Simulation summary

At the HSE06 ΔSCF on r2SCAN geometries level, an O atom (neighbours Ga at 1.86 Å (which has 4 O), Zn at 1.95 Å (4 O), In at 2.04 Å (5 O); 2.72 Å from the defect) at interstitial H (charge -1; as H on metal; nearest metals Ga at 1.7 Å, Zn at 1.7 Å, Zn at 3.4 Å, In at 3.6 Å and Zn at 3.6 Å) in low-density amorphous InGaZnO4 (4.75 g/cm³) (remark: not checked against measurements; a learned potential made the glass; usually not the lowest form at this charge; without the cell's charged background, about 0.2 eV higher per unit of positive charge) shows a core-level O 1s binding-energy shift (relative to its element's mean in the defect-free film) of -0.70 eV.